Simulation summary

With DFT-r2SCAN, we obtain for Ag on Rh's site in Rh (space group Fm-3m) a relaxation volume (216-site supercell) of 3.3 Å³, a distance from the defect atom to the nearest Rh atom of 2.73 Å and a Bader charge of the Ag defect atom of 0.06 e.
Calculations on an O atom (bonded to 1 Si at 1.62 Å and 2 Hf at 2.12 to 2.23 Å; at the interface) in a stack of (001)-oriented monoclinic HfO$_2$ on amorphous SiO$_2$ with HSE06 ΔSCF (remark: atoms' shifts narrowly missed their lab check; one small model of the interface) yield a core-level O 1s binding-energy shift (relative to the mean line inside the monoclinic HfO2) of 0.64 eV.
With DFT-HSE06, we obtain for a S-for-O substitution in baddeleyite (ZrO$_2$) (on the O site with 3 Zr neighbours at a mean 2.09 Å, net spin 0 μB at charge +6 and 1 μB at charge +5, in a metastable form at charge +5) (remark: it has rearranged away from the named sites; one charge is never the lowest (negative U); an unsure charge correction) a transition level above valence band (+6/+5) of 4.06 eV and a transition level below conduction band (+6/+5) of 1.23 eV.
Calculations on the reaction Mo(CO)6 → Mo(CO)5* + CO* at a full inhibitor layer of butylphosphonic acid (bound by BuPO3H2 → PC4H10O3* + ½ H2; 5.4 per nm²) on bare W(110) slab (1.48 nm² cell, gas at 10 Pa) with transition-state theory on r2SCAN+rVV10 (remark: not checked against measurements; a structure isn't fully relaxed; an inhibitor lifts off the surface, over an unknown barrier; from a constrained structure, not a true saddle; includes a rearrangement of the surface; the inhibitors move aside, over an unknown barrier; with estimated vibrations) yield a log10 of the prefactor of the reaction from the adsorbed state in s⁻¹ (250 °C) of 10.0 and a log10 of the rate constant of the reaction from the adsorbed state in s⁻¹ (250 °C) of -41.4.
With LAK on r2SCAN geometries, we obtain for an In atom (bonded to 6 O; 2.67 Å from the defect) at an O vacancy holding two H (charge 0; as two H on metals; the missing O was bonded to 2 In, 1 Ga and 1 Zn; nearest metals Ga at 1.8 Å, In at 2.2 Å, In at 2.3 Å, Zn at 2.3 Å and In at 3.6 Å) in a-InGaZnO$_4$ cooled at a rate of 270 × 10¹² K/s (remark: such values missed their lab check, which had only other elements; a learned potential made the glass) a quadrupole coupling C_Q of ¹¹⁵In of -373 MHz.
Calculations on a full inhibitor layer of p-toluidine (bound by toluidine → C7H8N* + ½ H2) on bare Mo(110) (1.54 nm² cell, 2.0 molecules per nm²) with r2SCAN+rVV10 yield a diameter of the widest opening once the most weakly held molecule is removed of 5.0 Å, a fraction of the surface covered by the molecules' van der Waals spheres of 0.86, a diameter of the widest opening of 1.5 Å and a mean height of the molecules' top atoms above the surface of 3.0 Å.
Calculations on PF$_3$* on N-precovered Ru(0001), 3.8 N nm⁻² (1.59 nm² cell) with r2SCAN+rVV10//rev-vdW-DF2 (remark: the same calculation in rev-vdW-DF2 missed its lab check on clean surfaces; the clean surface's cell may differ in width) yield a change in adsorption energy from the clean surface (positive if weaker) of 0.19 eV.
Calculations on an isolated system of one neutral nickel atom and one neutral tin atom (lowest electronic state found) with scalar-relativistic r2SCAN yield an energy of the next electron configuration found above the lowest (0.35 Å apart) of 0.15 eV, an energy of the next electron configuration found above the lowest (0.45 Å apart) of 0.44 eV, an energy of the next electron configuration found above the lowest (0.8 Å apart) of 0.10 eV, an energy of the next electron configuration found above the lowest (0.9 Å apart) of 0.43 eV, an energy of the next electron configuration found above the lowest (1 Å apart) of 0.63 eV and an energy of the next electron configuration found above the lowest (1.2 Å apart) of 0.88 eV.